When a freestanding Hf0.5Zr0.5O2 membrane with (001) faces and 6 cation layers, derived from the monoclinic P21/c polymorph (Hf and Zr planes in alternation, 2×1 cell, bare slab, 2 Nd substituted for Hf and 1 O vacancy per 53 Å² cell, dopants in the surface cation layer of the pre-doping lower-vacuum-level face) is calculated with r²SCAN+rVV10 (remark: not checked against measurements; includes a lasting rearrangement of the host), the mean effective coordination number of Nd is 4.7, the mean bond length of Nd is 2.330 Å, the mean Bader charge of Nd is 2.16 e, the shortest distance from Nd to Nd is 4.58 Å, the shortest distance from Nd to O vacancy is 2.32 Å and the mean change in the bond vectors far from the dopants is 0.02 Å.